Formula & System & Theory & Remark & Result \\
\hline
S-covered Ru(0001) at a coverage of 5.3 S atoms/nm², starting from the clean surface & reaction 1/2 S2(g) → S(surface), periodic surface cell, 0.76 nm² in area & RPBE//r2SCAN+rVV10 & r2SCAN+rVV10 missed its lab check & mean reaction energy between zero coverage and this coverage -2.75 eV; mean differential reaction energy over the coverage step from 4.0 per nm² to this coverage -2.33 eV \\
originally bare (10-10) face of wurtzite-type ZnO after uptake of 0.7 HCl molecules per square nanometer & reaction HCl(g) → HCl(surface, split or whole), periodic surface cell, 1.34 nm² in area & rev-vdW-DF2//r2SCAN+rVV10 & not checked against measurements & mean reaction energy between zero coverage and this coverage -1.97 eV \\
initially bare Al(100), after adsorbing 9.4 F per nm² & reaction F(g) → F(surface), 1.27 nm² cell & RPBE//r2SCAN+rVV10 & r2SCAN+rVV10 missed its lab check; a rebuilt layer, which a real surface needn't reach & mean reaction energy between zero coverage and this coverage -5.19 eV \\
F-covered W(110) at a coverage of 21.2 F atoms/nm², starting from the clean surface & reaction F(g) → F(surface), periodic surface cell, 0.85 nm² in area & RPBE//r2SCAN+rVV10 & r2SCAN+rVV10 missed its lab check; a rebuilt layer, which a real surface needn't reach & mean reaction energy between zero coverage and this coverage -4.26 eV \\
Si(100)-(2×1), with one H on each dimer atom, after replacing 0.8 H per nm² by I & reaction H(surface) + 1/2 I2(g) → I(surface) + 1/2 H2(g), 1.18 nm² cell & RPBE//r2SCAN+rVV10 & r2SCAN+rVV10 missed its lab check on metals & mean reaction energy between zero coverage and this coverage -0.72 eV \\
Br-covered Cu(111) at a coverage of 1.5 Br atoms/nm², starting from the clean surface & reaction HBr(g) → Br(surface) + 1/2 H2(g), periodic surface cell, 0.66 nm² in area & rev-vdW-DF2//r2SCAN+rVV10 & r2SCAN+rVV10 missed its lab check & mean reaction energy between zero coverage and this coverage -1.35 eV \\
initially bare m-ZrO2(-111) at an oxygen replacement density of 6.8 nm⁻², with 2 F taking the place of each O & reaction O(surface) + 2 HF(g) → 2 F(surface) + H2O(g), periodic surface cell, 1.33 nm² in area & r2SCAN+rVV10 & not checked against measurements & mean reaction energy between zero coverage and this coverage -1.93 eV; mean differential reaction energy over the coverage step from 5.3 per nm² to this coverage -1.46 eV \\
InP (110) surface, bare before adsorption, with 12.2 × 10¹⁴ F atoms/cm² adsorbed & reaction F(g) → F(surface), periodic surface cell, 1.47 nm² in area & RPBE//r2SCAN+rVV10 & r2SCAN+rVV10 missed its lab check on metals; a rebuilt layer, which a real surface needn't reach & mean reaction energy between zero coverage and this coverage -3.99 eV \\
Cl-covered Ag(111) at a coverage of 6.9 Cl atoms/nm², starting from the clean surface & reaction Cl(g) → Cl(surface), periodic surface cell, 0.86 nm² in area & rev-vdW-DF2//r2SCAN+rVV10 & r2SCAN+rVV10 missed its lab check & mean reaction energy between zero coverage and this coverage -2.91 eV \\
surface obtained from bare amorphous InGaZnO4 by removing 0.9 O per nm² and filling the vacated sites with S & reaction O(surface) + 1/2 S2(g) → S(surface) + 1/2 O2(g), periodic surface cell, 1.16 nm² in area & rev-vdW-DF2//r2SCAN+rVV10 & not checked against measurements; one patch of a glass that a learned potential made & mean reaction energy between zero coverage and this coverage 0.28 eV \\
rearranged OH-terminated amorphous Al2O3 with 3.6 OH/nm² replaced by Cl & reaction OH(surface) + 1/2 Cl2(g) → Cl(surface) + 1/2 O2(g) + 1/2 H2(g), periodic surface cell, 1.11 nm² in area & HSE06//r2SCAN+rVV10 & not checked against measurements; a rebuilt layer, which a real surface needn't reach; one patch of a glass that a learned potential made & mean reaction energy between zero coverage and this coverage 1.45 eV \\
β-Si3N4(0001) with 6.0 OH per nm² and 6.0 NH per nm², after exchanging 6.0 OH per nm² for F & reaction OH(surface) + 1/2 F2(g) → F(surface) + 1/2 O2(g) + 1/2 H2(g), periodic surface cell, 1.50 nm² in area & HSE06//r2SCAN+rVV10 & not checked against measurements; the starting surface has a lower form & mean reaction energy between zero coverage and this coverage -0.70 eV \\
HfO2(-111) (monoclinic, initially bare) after O → S substitution at 0.8 nm⁻² & reaction O(surface) + 1/2 S2(g) → S(surface) + 1/2 O2(g), periodic surface cell, 1.31 nm² in area & r2SCAN+rVV10 & not checked against measurements & mean reaction energy between zero coverage and this coverage 1.20 eV \\
rearranged form of bare β-Ga2O3(010), after replacing 0.7 O per nm² by S & reaction O(surface) + 1/2 S2(g) → S(surface) + 1/2 O2(g), periodic surface cell, 1.37 nm² in area & RPBE//r2SCAN+rVV10 & not checked against measurements & mean reaction energy between zero coverage and this coverage 0.35 eV \\
initially bare bixbyite In2O3(111), after replacing 6.8 O per nm² by S & reaction O(surface) + H2S(g) → S(surface) + H2O(g), periodic surface cell, 1.78 nm² in area & (RPA+rSE)@PBEsol//r2SCAN+rVV10 & not checked against measurements & mean reaction energy between zero coverage and this coverage -0.55 eV \\
initially bare GaN(10-10) after substitution of 2.0 N per nm², each by 3 Cl & reaction N(surface) + 3 HCl(g) → 3 Cl(surface) + NH3(g), periodic surface cell, 0.99 nm² in area & HSE06//r2SCAN+rVV10 & not checked against measurements & mean reaction energy between zero coverage and this coverage -3.88 eV; mean differential reaction energy over the coverage step from 1.0 per nm² to this coverage -3.55 eV \\